Computed values

Crystal; Symmetry; Method; Result
C5H9N2O8Y; C2221; r²SCAN+rVV10; energy separation between the two highest valence bands 0.01 eV
Sr4SbP2; I-42d; r²SCAN+rVV10; "Sr 4d PDOS at E_F (states/eV/Sr atom) 0.31; Sb 5s PDOS at E_F (states/eV/Sb atom) 0.010; Sb 5p PDOS at E_F (states/eV/Sb atom) 1.89; P 3p PDOS at E_F (states/eV/P atom) 1.31"
LiK2PS4; Fddd; r²SCAN+rVV10 shifted to the HSE06 gap; "E_onset (direct absorption, α = 1/μm) 3.99 eV; computed absorption edge offset above E_g 0.38 eV; E_onset (direct absorption, α = 10/μm) 4.92 eV; α_direct at λ = 589 nm 0.00 per μm; theoretical maximum power conversion efficiency of a 0.5 μm thick solar cell from direct absorption 0.1 %"
Ba8RhPd2In; P2/m; r2SCAN; local magnetic moment on In 0.10 Bohr magnetons
intermetallic Ag7Sn; Fm-3m; r2SCAN; "modulus of elasticity in shear 27.6 GPa; Young's modulus 75.6 GPa; Poisson's ratio 0.37; crystallographic density D_x 10.1 g/cm^3; hydrostatic bulk modulus 96.4 GPa; A^U 1.4"
ZnCoPO5H; P-1; r²SCAN+U; "occupation n_3d per Zn atom 9.9; barycentre of the filled part of the Zn 3d band referenced to the valence band edge E_v -4.94 eV; occupation n_3d per Co atom 7.2; barycentre of the filled part of the Co 3d band referenced to the valence band edge E_v -2.38 eV; occupation n_1s per H atom 0.3; barycentre of the filled part of the H 1s band referenced to the valence band edge E_v -6.90 eV"
Ta3CS3; P21/m; r2SCAN; average volume per atom 16 Å^3/atom
intermetallic Pd4Au3; C2/m; r2SCAN; D(E_F) with spin-orbit interaction 0.77 per eV per atom